Task: estimate the r2SCAN+rVV10 result for a gain peak (mostly the symmetric Si-H stretch of SiH3 bonded to Si) in the infrared difference spectrum (after less before, reacting groups only, field normal to the surface, 20 cm-1 line width) of the step Si2H6(g) → SiH3* + SiH3* (at the two atoms of one dimer (bare Si and bare Si)) on Si(001)-2×1 with adsorbed H on all spectator sites (2.4 nm² surface cell) (remark: the product may have lower forms).
Answer: harmonic vibrational wavenumber ν̃ 2199 cm^-1